Computed values

Q: What does r²SCAN give for an O atom (bonded to 1 In and 2 Ga; to 2 In and 2 Ga without the defect; 2.86 Å from the defect) at an O vacancy holding two H (charge 0; as two H on metals; the missing O was bonded to 2 In and 2 Zn; nearest metals Zn at 2.1 Å, In at 2.2 Å, Zn at 2.6 Å, In at 3.2 Å and Ga at 3.4 Å) in amorphous InGaZnO4 of low density (5.24 g/cm³) (remark: such values missed their lab check; a learned potential made the glass; includes a lasting rearrangement of the glass; the sign means little, as η is near 1)?
A: The ¹⁷O quadrupole coupling constant (C_Q) is -2.79 MHz and the quadrupolar asymmetry is 0.99.